DFT results

InGaZnO4 [P2/m, monoclinic], W_{In}–Vac_{Zn} pair, Ga and Zn ordered in rows, charge 0, spin 1/2, on the In site with 6 O at a mean 2.19 Å, about C1 symmetry, nucleus: Zn with 5 O at 1.96 to 2.18 Å, 3.19 Å from the atom with the most spin | PBEsol on HSE06 geometries (remark: sensitive to the k-mesh) | zinc-67 nuclear quadrupole coupling constant (NQCC) 14.7 MHz | Voronoi spin population of the atom 0.011 electrons
SiO2 on Si0.75Ge0.25(001) coherently strained to Si, Si dangling bond (backed by two Si and one Ge, a centre of the Pb family) with added OH near the interface, 0.9 angstroms inside the Si0.75Ge0.25 from interface 1 | HISS (remark: one site in one model; shallow levels aren't counted; a lower structure may be missing; includes a wider rearrangement of the stack) | stable charge from the valence band maximum to the conduction band minimum of Si0.75Ge0.25 0.00 e
Ti3SiC2 [P6_3/mmc, hexagonal], Sn diffusion by exchange with a vacancy, replacing silicon, with a silicon-site vacancy as its partner | DFT (r2SCAN) (remark: this method missed its lab check; diffusion in real samples may be far faster) | equilibrium-vacancy diffusion activation energy with μ_Si set to bulk Si 2.84 eV
gas-phase protolysis MoH2(EtCp)2 + HCl → MoH(EtCp)2Cl + H2 | ωB97M-V//ωB97X-D3(BJ) | κ_Eckart (highest TS, 100 °C) 1.3 | κ_Eckart (highest TS, 200 °C) 1.2 | κ_Eckart (highest TS, 300 °C) 1.1 | κ_Eckart (highest TS, 400 °C) 1.1
amorphous In-Ga-Zn oxide (In:Ga:Zn = 1:2:1), O atom (bonded to 2 In and 1 Ga at 1.87 to 2.17 Å), defect-free, quenched sample 7 | HSE06 on r²SCAN geometries (remark: such values missed their lab check; a learned potential made the glass) | ¹⁷O quadrupolar coupling constant C_Q 6.14 MHz
monoclinic HfO2 [P21/c], Sr on Hf's site next to interstitial Li, in its lowest form at each charge | hybrid DFT (HSE06) (remark: not checked against measurements) | relaxation volume in charge state -1 with the Fermi level at the valence band maximum 16.3 Å^3 | relaxation volume ΔV_rel of the -1 charge state, Fermi energy at the conduction band edge 16.3 Å^3 | change in formation energy per unit tensile biaxial strain in the (001) plane for charge state -1 with the Fermi level at the valence band maximum -335 meV/% | strain sensitivity of the charged-state formation energy at the VBM, q = -1, uniaxial tensile stress along [100], signed per unit tensile strain -162 meV/%
amorphous Ga-Zn mixed oxide with a molar Ga-to-Zn ratio of 1:1, O atom (bonded to 1 Ga and 2 Zn; 2.68 Å from the defect) at interstitial H (charge -1; as H on metal; nearest metals Ga at 1.6 Å, Zn at 1.7 Å, Zn at 2.7 Å, Ga at 2.7 Å and Ga at 3.2 Å) | LAK on r²SCAN geometries (remark: such values missed their lab check; a learned potential made the glass; usually not the lowest form at this charge; includes a lasting rearrangement of the glass) | ¹⁷O quadrupolar coupling constant C_Q 3.95 MHz
4H-SiC [P63mc], interstitial Mo, 4H polytype, charge +1, spin 1/2, about C3v symmetry, nucleus: Si with 4 C at 1.86 to 1.89 Å, 4.91 Å from the atom with the most spin, mean of 3 alike | PBEsol on HSE06 geometries (remark: the isotropic part lacks core polarization) | ²⁹Si a_iso -7.34 MHz | anisotropic ²⁹Si hyperfine constant b (A∥ = a + 2b) -0.43 MHz
ZnEt2 adsorbed on Ge(111), with one Cl on each top Ge atom, coverage 0.80 per nm², reacted: split into ZnC2H5Cl (with Cl from the surface, unbound) and C2H5 (on Ge), 1 Zn-C bond opened | ωB97M-V//r²SCAN+rVV10 (remark: not checked against measurements; other products may be lower) | reactive adsorption energy relative to the gas-phase molecule (negative = exothermic) -1.61 eV
bare β-Ga2O3(010), surface Ga atom (bonded to 3 O, and to N of the adsorbate; 0.3 Å below the adsorbate-free surface's top heavy atom) beside reacted SiH(NMe2)3 (split into C4H12N2Si (on Ga and O), H (on Ga) and C2H6N (on Ga)), coverage 0.73 per nm² | r²SCAN+rVV10 (remark: the surface is metastable, as it has a lower form; other products may be lower) | shortest Ga–O bond length 1.77 Å | largest bonded Ga–O distance 1.92 Å | Ga(surface)-N(adsorbate) bond distance 1.99 Å
RuO2 [P42/mnm], Cl migration by the interstitial mechanism, at rest Cl takes a site of O and pushes that atom out, in the fastest direction, along [001], under 1 bar each of HCl and H2, as if the solution stayed dilute and no compound formed | RPBE + harmonic transition-state theory on rescaled r²SCAN geometries and vibrations (remark: not checked against measurements; run without spin, though r2SCAN would give the crystal moments; one saddle of the network is mostly a move of host atoms, with an assumed prefactor; an unconverged hop may be higher; reaching this path from the most stable site may cost more) | log10 permeability in atoms/(m·s) at 100 °C -81.1 | log10 permeability in atoms/(m·s) at 400 °C -37.4 | log10 permeability in atoms/(m·s) at 800 °C -17.1
the reaction Al(CH3)3Cl* → Al(CH3)3* + Cl* on Al-terminated NiAl(100) | harmonic transition-state theory on r²SCAN+rVV10//rev-vdW-DF2 (remark: the same calculation in rev-vdW-DF2 missed its lab check on barriers) | log10 of the reverse rate coefficient in s⁻¹ per surface site at 300 °C, for unit coverages of the reacting species 9.7
dissociation of adsorbed MoCl4 into adsorbed MoCl3 and Cl on Mo/Si-terminated tetragonal MoSi2(110) | harmonic transition-state theory on rev-vdW-DF2 (remark: this method missed its lab check on barriers) | log₁₀ of the forward rate constant k_f (s⁻¹) at 200 °C 6.2 | log₁₀ of the forward rate constant k_f (s⁻¹) at 300 °C 7.4 | log₁₀ of the forward rate constant k_f (s⁻¹) at 400 °C 8.3 | log10 of the reverse rate coefficient in s⁻¹ per surface site at 300 °C, for unit coverages of the reacting species 9.8 | reactive sticking coefficient at 300 °C (log10) 0.0
C [Fd-3m], Se on C's site, net spin 0 μB at charge +2 and 1 μB at charge +1 | hybrid DFT (HSE06) | ΔQ (+2/+1) 1.56 amu^½ Å | maximum atomic displacement between charge states +2 and +1 0.15 Å
dissociation N2O* → NO* + N* on the Mo(110) surface precovered with 1.1 toluene molecules per nm², surface cell area 1.75 nm² | harmonic transition-state theory on r²SCAN+rVV10//rev-vdW-DF2 (remark: the same calculation in rev-vdW-DF2 missed its lab check on clean surfaces' barriers) | log10 of the reverse rate coefficient in s⁻¹ per surface site at 300 °C, for unit coverages of the reacting species -11.7 | log10 of the probability of reaction per impinging gas molecule at 300 °C, provided the layer does not block it 0.0
2H-WSe2, Mo_{W}–H_{i} pair, 2H phase, experimental lattice parameters, +1 charge state, Cs symmetry | DFT (r2SCAN) | mean separation of the defect's hydrogen atom from 3 neighbouring tungsten atoms 1.911 Å | net μ_spin 0 μB